Computed values

At the transition-state theory on rev-vdW-DF2//r2SCAN+rVV10 (no better than guessing on published processes) level, the initial uptake of MoCl5 after the inhibitor (dimethylamino)trimethylsilane (100 Pa; a layer with a one-molecule gap in each cell wherever it stays, which leaves dried SiO2 with none) on bare Mo(110) versus dried amorphous SiO2, with strained, exposed Si and 1.4 free OH per nm² (precursor at 10 Pa) (remark: this method missed its lab check on sticking probabilities; first steps on ideal surfaces, not a film's selectivity; one patch of a glass that a learned potential made; the limits are for a further step that takes 1 s or no time; the slab has a lower form; this approach missed its lab check on selectivity; uptake on Mo(110) may be too high; uptake on dried SiO2 may be too high) shows a lower limit of log10 of the uptake rate on Mo(110) over that on dried SiO2 (550 °C) of 0.0 and a upper limit of log10 of the uptake rate on Mo(110) over that on dried SiO2 (550 °C) of 1.6.